Task: estimate the r²SCAN+rVV10 result for a (11$\bar{1}$) slab of Cl$_6$ErLu [C2/c].
Answer: adsorption energy of CO calculated with this run's functional -0.69 eV

Task: estimate the r²SCAN+rVV10 result for a (01$\bar{1}$2) slab of Cl$_6$ScTb [R$\bar{3}$].
Answer: adsorption energy of CO calculated with this run's functional -0.73 eV

Q: What does r²SCAN+rVV10 give for AlCl₆Tb(011̄2) [R3̄]?
A: The adsorption energy of CO calculated with this run's functional is -0.64 eV.